Calculated properties

formula  space group  case  theory  remark  result  experimental value
Y2Se  R-3m, #166  -  r2SCAN meta-GGA  -  magnetic moment 0.00 μB per atom  -
scheelite CaWO4  -  temperature: 300, mass of: Ca, mass: 87.6  Boltzmann equation in r²SCAN, with Ca's mass set to 87.6  -  off-diagonal share of the phonon thermal conductivity at 300 K from r2SCAN Boltzmann transport with one atomic species assigned a different mass 11.46 %; four-phonon scattering fraction for heat-carrying modes at 300 K from the Boltzmann transport equation with r2SCAN and an altered atomic mass for one element 5.1 %; phonon mean free path at 50% cumulative lattice thermal conductivity at 300 K (BTE, r2SCAN, one element's mass changed) 8.5 nm; lattice thermal conductivity along the a axis at 300 K from the Boltzmann transport equation in r2SCAN with the atomic mass of one element changed 2.85 W/m·K; b-direction κph at 300 K from the Peierls–Boltzmann equation at the r²SCAN level, with one element assigned a different atomic mass 2.85 W/m·K; lattice thermal conductivity along the c axis at 300 K (BTE, r2SCAN, one element's mass modified) 2.72 W/m·K  -
MoTeSe  P-3m1, #164  -  r²SCAN with independent particles and HSE06's gap, where absorption reaches 1 per μm  by direct transitions alone, 0.77 eV above the indirect gap  photon energy at which the absorption coefficient reaches 1 μm⁻¹ 1.65 eV  -
Cu2BeGeTe4  I-42m, #121  temperature: 300  r²SCAN+rVV10  -  4ph scattering rate Γ_4ph normalised by the total rate for heat-carrying modes at 300 K (BTE with r2SCAN force constants) 14.8 %; Λ at κ_cum/κL = 0.5 (r2SCAN phonon BTE, 300 K) 202.2 nm  -
Ba4SrO5  I4/m  -  HSE06 hybrid DFT  -  computed band-gap energy 3.47 eV  -
Mg2Mn3O8  R-3m, #166  -  Boltzmann equation in r²SCAN+U  -  off-diagonal share of the phonon thermal conductivity at 300 K in an r2SCAN+U BTE calculation 1.58 %; mean relative phonon linewidth at 300 K (r2SCAN+U) 0.9 %  -
CaB2C6  Fmm2, #42  -  strained cells' stresses (r²SCAN+rVV10)  -  P-wave modulus (AMSET input) 260 GPa  -
La3YO6  Ia-3, #206  (111) surface plane  r2SCAN meta-GGA  -  IP 4.93 eV  -
ZrSiO3  R-3, #148  -  perturbation theory (r²SCAN+U)  -  high-frequency dielectric constant used as input to AMSET 5.3  -
CuMnO2  C2/m, #12  element: O, hole: whole  r²SCAN+U, with a whole hole  -  position of the first maximum of dμ/dE in the r2SCAN+U O K-edge XAS 530.0 eV; r2SCAN+U first-peak energy in O K-edge XAS 530.4 eV; r2SCAN+U O K-edge XANES first-peak cross-section 0.53 Mb; photon energy of the strongest O 1s X-ray absorption peak from r²SCAN+U 541.1 eV  -
orthorhombic CaHfO3  -  -  r2SCAN meta-GGA  -  r2SCAN-BTE κl ∥ a at 300 K 4.48 W/m·K; BTE-calculated b-direction phonon thermal conductivity κph at 300 K in r2SCAN 5.06 W/m·K; lattice thermal conductivity along the c axis at 300 K (BTE, r2SCAN) 5.26 W/m·K; Λ at κ_cum/κL = 0.5 (r2SCAN phonon BTE, 300 K) 30.3 nm; direction-averaged phonon thermal conductivity of the isotopically pure crystal at 300 K from the Boltzmann transport equation with r2SCAN 4.96 W/m·K; 4ph scattering rate Γ_4ph normalised by the total rate for heat-carrying modes at 300 K (BTE with r2SCAN force constants) 10.0 %  -
ordered Mg0.2Cd0.8Te  I-4, #82  -  r2SCAN meta-GGA  -  computed EP at the smallest direct gap 11.87 eV  -
Sc5GaS4  I4/m  (001) surface  r2SCAN meta-GGA  -  electron work function 3.22 eV  -
SnO2  I-42d, #122  -  r2SCAN meta-GGA  -  compression modulus 13 GPa  SnO2 (cassiterite, P42/mnm): bulk modulus 200 GPa (isothermal)
Si2Te  R-3m  -  vdW-DF-cx  -  volume per atom 24.4 Å³ per atom  -
Mg5In3  Fmmm, #69  -  r2SCAN meta-GGA  -  electrical resistivity of a square nanowire 8 nm wide at 300 K (r2SCAN, with any SOC correction) 14.2 micro-ohm cm; Drude momentum relaxation time of electrons at 300 K in r2SCAN, with any spin-orbit coupling correction included 11.1 fs; phonon-limited resistivity at 77 K from the Ziman formula (r2SCAN, including any spin-orbit correction) 1.48 micro-ohm cm; plasma energy ħω_p calculated with r2SCAN, including any SOC shift 7.51 eV; r2SCAN phonon-limited temperature coefficient of resistivity α at 300 K with any correction for spin-orbit coupling 0.352 % per K; maximum-to-minimum directional resistivity ratio 1.44  -
Cu4GeS4  P21/c  -  Boltzmann equation in r²SCAN  -  mean phonon Γ/ω (r2SCAN, 300 K) 8.0 %  -
Co6H  P-31m, #162  wavelength: 633, thickness: 10  r²SCAN, for the best-conducting or the mean polarisation  above a zero of ε1 at 6.26 eV that is too damped to count  lowest plasmon energy (best-conducting or mean polarization) 14.85 eV  -
HoCd2  P6/mmm  -  linear response in PBEsol  -  λep 0.47  -
Ra5Nb4O15  P-3m1, #164  (0001) surface plane  r2SCAN meta-GGA  -  IP 4.84 eV  -
CsMgP  P4/nmm, #129  temperature: 300  r²SCAN+rVV10  -  largest principal value of the r2SCAN BTE lattice thermal conductivity tensor at 300 K 4.55 W/m·K; direction-averaged phonon thermal conductivity of the isotopically pure crystal at 300 K from the Boltzmann transport equation with r2SCAN 3.58 W/m·K; 4ph scattering rate Γ_4ph normalised by the total rate for heat-carrying modes at 300 K (BTE with r2SCAN force constants) 11.3 %; Λ at κ_cum/κL = 0.5 (r2SCAN phonon BTE, 300 K) 18.0 nm; r2SCAN-BTE κl ∥ a at 300 K 4.55 W/m·K; BTE-calculated b-direction phonon thermal conductivity κph at 300 K in r2SCAN 4.55 W/m·K  -
beta-BiNbO4  -  -  Boltzmann equation in r²SCAN  -  coherence fraction κC/(κP + κC) at 300 K from r2SCAN BTE calculations 32.81 %; ratio of maximum to minimum directional lattice thermal conductivity at 300 K from the Boltzmann transport equation with the r2SCAN functional 1.22; lattice thermal conductivity along the least conductive direction at 300 K (BTE, r2SCAN) 1.69 W/m·K; average phonon linewidth-to-frequency ratio at 300 K from the Boltzmann transport equation with r2SCAN 4.24 %; Tr(κL)/3 (r2SCAN, T = 300 K) 1.87 W/m·K  -
TiCr2  Fd-3m  -  r²SCAN+rVV10  -  formation energy per atom 0.07 eV per atom  -
Cr2Se3  P-31c, #163  double counting: fixed, bands: r2scan, kelvin: 600  r²SCAN+DMFT at 600 K with no U on the anions and a fixed double counting  sensitive to the assumed scattering  thermoelectric power factor S²σ of the paramagnetic phase at 600 K from DMFT 0.4 μW/(cm K²)  -